Computed values

(11-20)-oriented BiInNi3 surface in P-6m2, slab thickness = 8.5 Å by r2SCAN -> N(E) within ~0.2 eV of E_F 0.651 states/eV per atom
YNiAl2 in Cmmm, (100) surface, 6.2 Å film by r2SCAN -> N(E) within ~0.2 eV of E_F 0.710 states/eV per atom
(010)-oriented GeRhZr surface in Pnma, slab thickness = 8.0 Å by PBEsol -> N(E) within ~0.2 eV of E_F 0.745 states/eV per atom
ScIrAl2 in Cmcm, (001) surface, 7.0 Å film by PBEsol -> N(E) within ~0.2 eV of E_F 0.469 states/eV per atom